Q: What does r2SCAN+rVV10 give for the (001) face of triclinic EuGeS<sub>3</sub> in #2 (terminated by 3 S over Eu)?
A: The change in distance of the outermost S atoms from the slab midplane on relaxation is 0.02 Å.

Task: estimate the r2SCAN result for the (021) face of orthorhombic BaSrAg<sub>3</sub> in #63 (terminated by BaAg over Ag).
Answer: change in distance of the outermost Ba atoms from the slab midplane on relaxation -0.25 Å and change in distance of the outermost Ag atoms from the slab midplane on relaxation -0.29 Å

Task: estimate the r2SCAN result for the (112) face of tetragonal HfRh<sub>4</sub>Zn<sub>2</sub>Si in #123 (terminated by 2 Rh over HfZn<sub>2</sub>Si).
Answer: change in distance of the outermost Rh atoms from the slab midplane on relaxation -0.10 Å

Task: estimate the r2SCAN result for the (103) face of tetragonal CaZn<sub>2</sub>Si<sub>2</sub> in #139 (terminated by Zn over Si).
Answer: change in distance of the outermost Zn atoms from the slab midplane on relaxation -0.28 Å

Task: estimate the r2SCAN result for the (100) face of cubic Au (gold) in #229 (terminated by Au over Au).
Answer: change in distance of the outermost Au atoms from the slab midplane on relaxation -0.06 Å

Task: estimate the r2SCAN result for the (100) face of tetragonal MnCo<sub>2</sub>Al<sub>3</sub> in #123 (terminated by half a plane of Al over MnCo<sub>2</sub>).
Answer: change in distance of the outermost Al atoms from the slab midplane on relaxation -0.11 Å

Q: What does r2SCAN give for the (100) surface of Zn2Si2AsP3 in C2 (ending in half a plane of P over ZnSi)?
A: The change in distance of the outermost P atoms from the slab midplane on relaxation is 0.07 Å.

Task: estimate the r2SCAN result for the (101) face of tetragonal BaGd<sub>2</sub>PdO<sub>5</sub> in #127 (terminated by Gd over 2 O).
Answer: change in distance of the outermost Gd atoms from the slab midplane on relaxation -0.26 Å

Task: estimate the r2SCAN+U result for the (210) face of tetragonal CoSb<sub>2</sub>O<sub>4</sub> in #84 (terminated by half a plane of Co over SbO<sub>2</sub>).
Answer: change in distance of the outermost Co atoms from the slab midplane on relaxation -0.64 Å

Q: What does r2SCAN give for the (100) face of cubic CoGa<sub>4</sub> in #229 (terminated by half a plane of Ga over Co)?
A: The change in distance of the outermost Ga atoms from the slab midplane on relaxation is -0.08 Å.

Task: estimate the r2SCAN result for the (01-1) face of triclinic BiMgO(AsO<sub>4</sub>) in #2 (terminated by O over O).
Answer: change in distance of the outermost O atoms from the slab midplane on relaxation -0.09 Å

Task: estimate the r2SCAN result for the (010) face of orthorhombic PdO<sub>2</sub> (palladium(IV) oxide) in #58 (terminated by half a plane of O over Pd, 2 O and Pd).
Answer: change in distance of the outermost O atoms from the slab midplane on relaxation -0.04 Å

Task: estimate the r2SCAN result for the (112) surface of YPd2B2C in I4/mmm (ending in B over YPd2C).
Answer: change in distance of the outermost B atoms from the slab midplane on relaxation -0.21 Å

Task: estimate the r2SCAN+rVV10 result for the (0001) face of rhombohedral BiSiTe<sub>3</sub> in #148 (terminated by 3 Te over Si).
Answer: change in distance of the outermost Te atoms from the slab midplane on relaxation 0.01 Å

Q: What does r2SCAN give for the (101) surface of SrIn4 in I4/mmm (ending in half a plane of Sr over In)?
A: The change in distance of the outermost Sr atoms from the slab midplane on relaxation is -0.56 Å.

Q: What does r2SCAN give for the (001) face of tetragonal ScAu<sub>2</sub> in #139 (terminated by Au over Sc)?
A: The change in distance of the outermost Au atoms from the slab midplane on relaxation is 0.00 Å.

Task: estimate the r2SCAN+rVV10 result for the (010) face of monoclinic BaSrSiS<sub>4</sub> in #11 (terminated by half a plane of S over BaSrSiS<sub>2</sub>).
Answer: change in distance of the outermost S atoms from the slab midplane on relaxation -0.10 Å

Q: What does r2SCAN+rVV10 give for the (0001) face of rhombohedral Ta<sub>2</sub>W<sub>2</sub>O<sub>11</sub> in #166 (terminated by O over W)?
A: The change in distance of the outermost O atoms from the slab midplane on relaxation is -0.02 Å.

Task: estimate the r2SCAN result for the (10-12) face of trigonal ZnSbAsO<sub>6</sub> in #163 (terminated by 2 O over O).
Answer: change in distance of the outermost O atoms from the slab midplane on relaxation 0.00 Å

Task: estimate the r2SCAN+U+rVV10 result for the (105) face of tetragonal Ca<sub>3</sub>Fe<sub>2</sub>O<sub>5</sub>Cl<sub>2</sub> in #139 (terminated by half a plane of Ca over O).
Answer: change in distance of the outermost Ca atoms from the slab midplane on relaxation -0.61 Å

Q: What does r2SCAN give for the (40-1) face of monoclinic Cu<sub>2</sub>TiS<sub>3</sub> in #12 (terminated by CuS over S)?
A: The change in distance of the outermost Cu atoms from the slab midplane on relaxation is -0.22 Å and the change in distance of the outermost S atoms from the slab midplane on relaxation is 0.08 Å.

Q: What does r2SCAN+rVV10 give for the (101) face of stannite-type Cu<sub>2</sub>CdGeTe<sub>4</sub> (terminated by half a plane of Cd over Te)?
A: The change in distance of the outermost Cd atoms from the slab midplane on relaxation is -1.64 Å.

Q: What does r2SCAN+rVV10 give for a C₁₃H₁₃AgN₄O₃S(1̄11) slab in P1̄ (terminated by half a layer of H over CH)?
A: The change in distance of the outermost H atoms from the slab midplane on relaxation is -0.01 Å.

Task: estimate the r2SCAN+U result for the (100) face of monoclinic V<sub>3</sub>O<sub>7</sub> (trivanadium heptaoxide) in #15 (terminated by O over O and VO).
Answer: change in distance of the outermost O atoms from the slab midplane on relaxation -0.14 Å